Computed values

TiAl (titanium monoaluminide) in P4/mmm, tetragonal, migration of the Br interstitial, at the highest saddle for 3D diffusion, Br coordinated by 3 Al and 3 Ti, host Al/Ti displaced off lattice sites | r2SCAN (remark: run without spin, though r2SCAN would give the crystal moments) | shortest Br-Al interatomic distance 2.22 Å | shortest Br-Ti interatomic distance 2.25 Å | off-center displacement of Br from the vacancy at the nearest ideal Ti site 1.41 Å | distance from Br to the nearest Al vacancy 1.4 Å | Br jump distance 1.61 Å